Crystal	Symmetry	System	Theory	Remark	Result
a-SiO2 (4.1 OH/nm²)	-	reaction O-H* + MoOF4 → O-MoOF3* + HF at a full inhibitor layer of (dimethylamino)trimethylsilane (bound by SiMe3(NMe2) + H* → SiC3H9* + C2H7N; 2.8 per nm²), less one molecule per cell,, 1.45 nm² cell, gas at 10 Pa	transition-state theory on HSE06-D3(BJ)//r2SCAN+rVV10	not checked against measurements; one patch of a glass that a learned potential made; the slab has a lower form; with estimated vibrations	Arrhenius activation energy for reaction from the adsorbed state (400 °C) 1.02 eV; log10 of the forward rate constant from the adsorbed state (s⁻¹) at 400 °C 5.6; log10 of the backward rate constant (s⁻¹) at 400 °C 7.9; Ea for desorption of the gaseous product (Arrhenius, 400 °C) 0.52 eV; base-10 logarithm of the product desorption rate constant in s⁻¹ at 400 °C 11.3; log10 of the reaction probability per surface collision at 400 °C -5.8
rhombohedral LaAlO3	R-3c	vacancy of O next to a vacancy of O, in its lowest form at each charge	DD-r2SCAN	rough, as the host's stress is far from linear; a doubtful electronic state; not checked against measurements	defect relaxation volume in charge state +2 at EF = E_VBM -0.2 Å³; V_rel (q = +2, EF = CBM) -2.9 Å³; strain derivative of the defect formation energy, dE_f/dε, for biaxial tension in the (001) plane, q = +2, EF at the VBM 34 meV/%; strain derivative of the defect formation energy for uniaxial stress along [100] (tensile strain positive), charge state +2, EF at the VBM, minimum over defect orientations -16 meV/%; max ∂E_form/∂ε for [100] uniaxial stress, tension positive, maximum taken over orientations, charge state q = +2, εF = VBM 41 meV/%
otherwise H-terminated 4H-SiC(000-1) with bilayer steps	-	reaction SiH3* → SiH3(g) (desorption of a radical) at a surface Si atom at a step's edge, a neighbouring Si bears H, 2.62 nm² cell	r2SCAN+rVV10	not checked against measurements	desorption reaction energy 3.03 eV
the gas-phase ion-pair formation e⁻ + NBr2 → NBr⁺ + Br⁻ + e⁻	-	-	B2GP-PLYP-D3(BJ)//ωB97X-D3(BJ)	not checked against measurements; spin-contaminated	minimum energy thermochemically required for the reaction at 0 K 8.88 eV
interstitial H in amorphous InGaZnO4 of low density (4.75 g/cm³)	-	mean over sites	r²SCAN	a learned potential made the glass; not checked against measurements; leaves out levels buried in the valence band, so may be too shallow; some of its traps are shallow in r2SCAN, and may ionise in a larger cell	filled Kohn-Sham defect level relative to the conduction band minimum (charge -1, as a hydroxyl beside two trapped electrons) -0.39 eV
Ti lattice diffusion in bcc Mo	-	-	RPBE	the same calculation in r2SCAN missed its lab check	relative energy of substitutional Ti, referenced to the most stable Ti state there 0.00 eV; E(Ti_Mo + V_Mo pair) − E(most stable Ti state there) 2.77 eV
Tl atom inserted into amorphous Pd78Cu6Si16	-	relaxed from the largest voids, mean over sites	r²SCAN	not checked against measurements; a learned potential made the glass	insertion energy relative to bulk Tl 0.19 eV; E_sol at the saddle point of the easiest hop, referenced to bulk Tl 1.14 eV
AlN (wurtzite), Sc content 27.1% of cation sites	-	(0001) film at +1% biaxial strain, one quasi-random Al35Sc13N48 cell, uniform polarization reversal through the layered hexagonal structure	GGA-PBEsol	-	½ΔP on switching, c-axis component 107.7 μC/cm2
reaction Ir(EtCp)(cod)(g) + 9/4 (CH3)3CNH2(g) → Ir(s) + 87/8 C2H4(g) + 9/4 HCN(g)	-	cod: 1,5-cyclooctadiene	optB88-vdW//rev-vdW-DF2	this method missed its lab check, putting depositions too far uphill	electronic energy of reaction 10.92 eV; reaction Gibbs energy at 200 °C with all gaseous species at partial pressures of 1 bar 1.82 eV; reaction Gibbs energy at 300 °C with all gaseous species at partial pressures of 1 bar 0.14 eV; reaction Gibbs energy at 400 °C with all gaseous species at partial pressures of 1 bar -1.53 eV
amorphous Ga-Zn-O with Ga:Zn = 5:1	-	Ga atom (bonded to 4 O; 3.45 Å from the defect) at an O vacancy (charge +2; the missing O was bonded to 3 Ga and 1 Zn; nearest metals Ga at 1.9 Å, Zn at 2.4 Å, Ga at 2.4 Å, Ga at 2.5 Å and Ga at 3.2 Å)	LAK on r2SCAN geometries	such values missed their lab check; a learned potential made the glass	⁷¹Ga quadrupolar coupling constant C_Q 13.2 MHz
free-standing HfO2 slab (parent phase: non-polar orthorhombic Pbcn, orientation: (001), cation layers: 6)	-	indexed on a 4.9 × 5.7 × 5.2 Å cell, bare	one-shot HSE06 on r2SCAN+rVV10 orbitals and geometries	not checked against measurements; the k-mesh can miss a band edge	E_vac − E_CBM(bulk) averaged over both faces 1.83 eV
Si dangling bond backed by two C and one N near the nitrided SiO2/4H-SiC(11-20) interface	-	0.6 Å into the 4H-SiC from interface 2, total charge +1, reaction: Si-H + H on an anion → bare Si + H2	r²SCAN	one path at one site in one model; the reactants have a lower arrangement; the same calculation in HSE06 missed its lab check	Ea,fwd 0.50 eV; ΔE_rxn 0.19 eV
gaseous SiHFClBr	-	name: bromochlorofluorosilane	CCSD(T)//ωB97X-D3(BJ)	not checked against measurements	electron affinity E(optimized neutral) − E(optimized anion) 0.43 eV; anion vertical detachment energy 2.59 eV
gas-phase silylation Ni(CH2CHCH2)Cp + SiH4 → Ni(SiH3)Cp + CH3CHCH2	-	-	r2SCAN-D4//ωB97X-D3(BJ)	not checked against measurements	ΔH_rxn at 298 K 99.1 kJ/mol
the aqueous cleavage of the Ge-Si bond of GeH(GeH3)2-SiH3 (a cluster model of SiGe) by OH⁻	-	3 further explicit waters, etchant at 1 mol/L, direct path with no adduct	ωB97M-V/SMD//B3LYP-D4	this method missed its lab check; no saddle was found, so a constrained structure stands in for it	free energy of TS1 (forming Ge-O, breaking Ge-Si) relative to isolated reactants at 25 °C 116.5 kJ/mol
aqueous ionization of [Cu(H2PO4)(H2O)5]⁺ to [Cu(HPO4)(H2O)4] and H⁺ accompanied by H2O loss	-	ligand, in any protonation state: phosphate	ωB97M-V/C-PCM//B3LYP-D4 with no outer waters and a literature proton hydration energy	the same calculation in ωB97M-V/SMD missed its lab check	acidity constant pK_a at 25 °C 3.0